Task: estimate the r2SCAN+U result for CrNbO4 in C2/m.
Answer: average electron effective mass 2.50 m0

Q: What does r²SCAN give for YPd5Ga2 in I4/mmm?
A: The theoretical electronic band gap is 0.00 eV.